Calculated properties

| compound | space group | functional | result | experiment |
|---|---|---|---|---|
| triclinic C17H15N2O3P | P-1, no. 2 | r2SCAN+rVV10 shifted to the HSE06 gap | RI (long-wavelength limit) 1.79; high-frequency dielectric constant 3.20; refractive index at 589 nm 1.84; optical anisotropy Δn in the long-wavelength limit 0.222; birefringence at 589 nm 0.241; constringence 22 | - |
| Cs3BaGe2Cl9 | P-3m1 | r2SCAN+rVV10 shifted to the HSE06 gap | RI (long-wavelength limit) 1.90; high-frequency dielectric constant 3.61; refractive index at 589 nm 1.99; optical anisotropy Δn in the long-wavelength limit 0.003; birefringence at 589 nm 0.009; constringence 13 | - |
| trigonal La2PH3 | P-3m1, no. 164 | r2SCAN shifted to the HSE06 gap | RI (long-wavelength limit) 2.98; high-frequency dielectric constant 8.90; refractive index at 589 nm 3.74; optical anisotropy Δn in the long-wavelength limit 0.014; birefringence at 589 nm 0.074; lowest photon energy with direct absorption coefficient α_dir ≥ 1 μm⁻¹ 1.99 eV | - |
| orthorhombic tin(II) oxide | Cmce, no. 64 | r2SCAN+rVV10 shifted to the HSE06 gap | RI (long-wavelength limit) 2.62; high-frequency dielectric constant 6.85; refractive index at 589 nm 2.93; optical anisotropy Δn in the long-wavelength limit 0.292; birefringence at 589 nm 0.495; lowest photon energy with direct absorption coefficient α_dir ≥ 1 μm⁻¹ 2.50 eV | SnO (P4/nmm): refractive index 2.78 (at 589 nm) |